DFT results

| Formula | Space group | Case | Theory | Remark | Result | observed |
|---|---|---|---|---|---|---|
| Hf$_4$NiPd$_7$Zn$_4$ | P$\bar{4}$3m | - | DFT-PBEsol | - | calculated VBM–CBM gap 0.0 eV | - |
| VRh8 | I4/mmm | at 9 GPa | hybrid DFT (HSE06) | - | calculated VBM–CBM gap 0.0 eV | - |
| La$_3$Ag$_2$NiGa$_2$Sn | Imm2 | - | SG4 | doubtful: it includes the strain energy of another functional's geometry | total energy with respect to the Amm2-ordered phase 5.101 meV atom⁻¹ | - |
| BaSrAgP | F$\bar{4}$3m | - | DFT (r2SCAN) | - | ΔE$_f$ -0.7 eV per atom | - |
| Fe3CoPdNi | P3m1 | - | DFT-PBEsol | - | N(E) within ~0.2 eV of E$_F$ 0.781 states/eV per atom; electron spin polarization in an energy window around E$_F$ -57.55 %; largest on-site spin moment 2.667 μ_B; MCA energy (positive for easy-axis anisotropy) 0.007 meV atom⁻¹; magnetocrystalline anisotropy constant K (K > 0 for an easy axis) 0.101 MJ/m³; orbital moment m$_{orb}$ of the most strongly magnetic element 0.054 μ_B | - |
| AgZn$_5$ | Cmmm | ε_[010] = -0.75%, uniaxial | DFT-PBEsol | - | average volume per atom 14 Å³ per atom | - |
| HfPt$_4$Se$_7$Te$_3$ | P3m1 | cell parameters taken from HfSn$_4$Se$_7$Te$_3$ | r2SCAN+rVV10 | - | N(E) within ~0.4 eV of E$_F$ 0.251 states/eV per atom | - |
| hexagonal cadmium telluride | - | biaxial ε$_∥$ = -0.8%, (10$\bar{1}$0) plane | GLLB-SC | - | electron effective mass 0.09 m_0 | unstrained CdTe (phase not stated): electron mass = 0.096 m_e (conduction band minimum at k=0) |
| Hf$_2$ScN | P6$_3$/mmc | biaxial ε$_∥$ = -1.5%, (10$\bar{1}$0) plane | DFT (r2SCAN) | doubtful | ΔE vs. the undeformed cell 7.127 meV atom⁻¹ | - |
| Ba$_2$MoAgO$_6$ | C2/m | - | DFT (LDA) | doubtful: it includes the strain energy of another functional's geometry | ΔE$_f$ -2.4 eV per atom | - |
| CoNiCu$_3$ | Imm2 | - | hybrid DFT (HSE06) | doubtful: it includes the strain energy of another functional's geometry | ΔE$_f$ 0.0 eV per atom | - |
| Pb$_3$Cd$_2$S$_5$ | I4/mmm | - | DFT-PBEsol | - | harmonic mean of the directional hole effective masses 0.215 m_0 | - |
| HfTa$_4$C$_3$N | Cm | +1% strain along the [100] axis, no transverse cell relaxation | DFT (r2SCAN) | - | power reflection coefficient at 589 nm 59.13 %; index of refraction n for 589 nm light 3.257; extinction coefficient at 589 nm 3.708; index of refraction n for 193 nm light 2.146; extinction coefficient at 193 nm 1.839 | - |
| BaLaTi$_2$N$_5$ | P4/mmm | cell parameters taken from BaLaTi$_2$O$_5$ | DFT (r2SCAN) | - | K$_0$ 190 GPa | - |
| Sr2PdO3 | Immm | - | vdW-DF-cx | doubtful: it includes the strain energy of another functional's geometry | ΔE$_f$ -2.2 eV per atom | - |
| CoRh3Bi4P4 | P1 | -2% biaxial strain in the (100) plane | DFT-PBEsol | - | ΔE vs. the undeformed cell 12.55 meV atom⁻¹; mean in-plane stress σ$_∥$ (positive = tensile) -5.386 GPa | - |
| ZrMoSe4 | P2/m | - | hybrid DFT (HSE06) | - | N(E) within ~0.2 eV of E$_F$ 0.266 states/eV per atom | - |
| BiGeSbTe4 | - | sheet | hybrid DFT (HSE06) | - | calculated VBM–CBM gap 0.6 eV | - |
| Al$_2$Se$_3$S$_2$ | Cm | cell parameters taken from Ga$_2$Se$_3$S$_2$ | hybrid DFT (HSE06) | - | calculated VBM–CBM gap 2.7 eV | - |
| CoPtSi$_4$ | P4/mmm | - | DFT-PBEsol | - | N(E) within ~0.2 eV of E$_F$ 0.204 states/eV per atom | - |
| MnPd$_3$Ni$_{12}$ | P4/mmm | - | PET-OMat-S (machine-learned potential) | - | average volume per atom 12 Å³ per atom | - |
| Cs$_4$TiVF$_{10}$ | C2/m | cell parameters taken from Rb$_4$TiVF$_{10}$ | N12 | - | largest on-site spin moment 2.060 μ_B | - |
| Cr$_2$Mn$_3$Al | P4/mmm | biaxial ε$_∥$ = -0.75%, (100) plane | DFT (r2SCAN) | - | N(E) within ~0.2 eV of E$_F$ 0.501 states/eV per atom; ΔE vs. the undeformed cell 2.094 meV atom⁻¹; mean in-plane stress σ$_∥$ (positive = tensile) -3.939 GPa | - |
| Sr$_2$HgGe | P4/mmm | P4/mmm ordering, 67% unlike pairs | DFT-PBEsol | doubtful | power reflection coefficient at 589 nm 54.04 %; index of refraction n for 589 nm light 1.980; extinction coefficient at 589 nm 2.890; extinction coefficient at 193 nm 1.455 | - |